Simulation summary

r2SCAN+rVV10 predicts that RbCoOSe (P21) has a volume of 23.9 Å³ per atom. r2SCAN gives NaClF2 (R-3m) a volume of 16.8 Å³ per atom. r2SCAN+rVV10 predicts that orthorhombic neptunium tin sulfide NpSn2S4 (Cmmm) has a volume of 27.1 Å³ per atom. r2SCAN+rVV10 gives orthorhombic cesium rhodium oxide Cs2RhO3 (Cmcm) a volume of 26.7 Å³ per atom. r2SCAN gives MoMn2Ir (Imm2) a volume of 14.2 Å³ per atom. r2SCAN gives tetragonal Mg-In-Ga compound MgIn5Ga4 (P4/mmm) a volume of 22.5 Å³ per atom. r2SCAN predicts that tetragonal Mn-Ni-Cu compound MnNi2Cu (I-4m2) has a volume of 11.4 Å³ per atom. r2SCAN gives rhombohedral silver indium fluoride Ag4InF8 (R-3m) a volume of 17.2 Å³ per atom. r2SCAN gives orthorhombic ScCuOSe (P222_1) a volume of 18.8 Å³ per atom. r2SCAN predicts that orthorhombic Co-Ni-Pt compound Co2Ni3Pt3 (Pmmm) has a volume of 12.7 Å³ per atom. r2SCAN gives tetragonal Sc-Zr-Au compound ScZrAu4 (P4/mmm) a volume of 18.5 Å³ per atom. r2SCAN predicts that monoclinic Ba-Pd-Zn compound Ba3Pd4Zn7 (C2/m) has a volume of 22.0 Å³ per atom. r2SCAN+rVV10 gives triclinic C11H16Cl2N2O2Zn (P-1) a volume of 9.5 Å³ per atom. r2SCAN+rVV10 predicts that monoclinic La6SbP2Te3 (C2/m) has a volume of 31.8 Å³ per atom. r2SCAN+rVV10 gives triclinic C13H13NO2S (P-1) a volume of 9.6 Å³ per atom. r2SCAN predicts that MgIr3B (R-3m) has a volume of 13.8 Å³ per atom.